Q: What does LAK with a full core hole on r2SCAN geometries give for an O atom (neighbours In at 2.09 Å (which has 6 O), In at 2.09 Å (6 O), In at 2.16 Å (6 O)) in amorphous InGaZnO4 of low density (5.53 g/cm³) (defect-free, quenched sample 3, 1 eV broadening, energy scale calibrated to ZnO's measured peak) (remark: not checked against measurements; a learned potential made the glass)?
A: The σ_peak (O K-edge absorption, 1st of 2 peaks) is 1.29 Mb and the O K-edge absorption cross section at the 2nd of 2 peaks is 0.78 Mb.